r²SCAN+rVV10+SOC gives NaLi2Zr3Rh3Sn3 in Imm2, no. 44 (6 GPa) a volume of 16.3 Å³ per atom.
GGA-PBEsol gives RuCuZn2 in Fm-3m, no. 225 a D(E) averaged from about 0.2 eV below to about 0.2 eV above E_F of 0.299 states/eV per atom, a mean Fermi speed of 6.233 10⁵ m/s, a polycrystalline shear modulus in the Voigt-Reuss-Hill approximation of 56.29 GPa, a Hill Young's modulus E_H of 152.6 GPa, an elastic constant C11 of 204.5 GPa and an elastic constant C12 of 160.8 GPa.
r2SCAN meta-GGA gives Sc3In2YN6 in P2/m, no. 10 a θ_D from elastic constants of 645.3 K.
HSE06 hybrid DFT gives BaFe2C2 in I4/mmm (+3% biaxial strain in the (001) plane) a volume of 14.3 Å³ per atom.
GGA-PBEsol predicts that chalcopyrite copper aluminum disulfide in I-42d, no. 122 ((110) plane strained biaxially by +1.5%) has a computed band-gap energy of 1.63 eV. In the lab, unstrained CuAlS2 (chalcopyrite, I-42d) shows a band gap of 3.5 eV (298 K).
vdW-DF-cx predicts that SrCa3Te3S in Amm2, no. 38 has a formation energy from the elements of -1.83 eV per atom.
GLLB-SC predicts that HfRuI6 in P-31m has a computed band-gap energy of 2.31 eV.
PET-OMat-S+D3(BJ) (machine-learned potential) gives Ag2CdGeS3Se in Cm a lowest zone-centre optic mode frequency (negative when imaginary) of 28.21 1/cm.
DFT-LDA predicts that As2Se3 in P-3m1 (+0.8% biaxial strain in the (0001) plane) has a computed minimum direct band gap of 0.514 eV. Measurements on unstrained As2Se3 (phase not stated) find a smallest direct gap of 2.2 eV (single crystal, optical absorption and photoconduction).
r2SCAN meta-GGA gives W2InGaO8 in Imm2, no. 44 (3 GPa) a volume of 11.2 Å³ per atom.
r2SCAN meta-GGA gives TaNb2Rh3 in P4/mmm a lowest zone-centre optic mode frequency (negative when imaginary) of 77.47 1/cm.
LAK predicts that GeSSe in Cc, no. 9 (remark: doubtful) has a harmonic average of the effective mass of holes over crystal directions of 1.017 mₑ.
GGA-PBEsol predicts that Al2S3 (aluminum sulfide) in Cc, no. 9 has a frequency of the highest optical mode at Γ in the computed cell of 497.2 1/cm.
WC gives Mg6Ga2N in Fm-3m, no. 225 a D(E) averaged from about 0.2 eV below to about 0.2 eV above E_F of 0.438 states/eV per atom.
HISS+SOC gives CoPdO2 (palladium cobaltate) in R-3m, no. 166 (in the RhPdO2 lattice) a D(E) averaged from about 0.2 eV below to about 0.2 eV above E_F of 0.083 states/eV per atom.
GGA-PBEsol gives Mg6CuGa2 in P-62m, no. 189 a lowest zone-centre optic mode frequency (negative when imaginary) of 69.97 1/cm.